First-principles data

C (Fd-3m), Sn on C's site next to interstitial C, charge -2
functional: r2SCAN
remark: such values missed their lab check; one k-point can split like atoms by about 0.3 eV
C 1s BE(defective) − BE(pristine), initial state only, single atom, higher-valued of 2 kinds of site at 2.6 Å from the defect centre: -2.93 eV
initial-state C 1s core-level binding-energy shift relative to the perfect crystal (single atom 3.0 Å from the defect center, lower value of the 2 inequivalent sites at that distance): -3.01 eV
C 1s BE(defective) − BE(pristine), initial state only, single atom, higher-valued of 2 kinds of site at 3.0 Å from the defect centre: -1.68 eV
initial-state E<sub>B</sub>(defective) − E<sub>B</sub>(pristine) for C 1s, averaged over 2 atoms 3.1 Å from the defect center: -1.73 eV
initial-state C 1s core-level binding energy shift relative to the pristine crystal for an atom 3.6 Å from the defect center: -1.29 eV

4H-SiC (P63mc), Ca on Si's site, 4H polytype, charge -2, on the Si site with 4 C at 1.88 to 1.89 Å
functional: r2SCAN
remark: such values missed their lab check
initial-state E<sub>B</sub>(defective) − E<sub>B</sub>(pristine) for C 1s, averaged over 3 atoms 2.2 Å from the defect center: -2.21 eV
initial-state C 1s core-level binding energy shift relative to the pristine crystal for an atom 2.3 Å from the defect center: -2.05 eV
initial-state C 1s core-level binding energy shift relative to the pristine crystal for an atom 3.0 Å from the defect center: -0.57 eV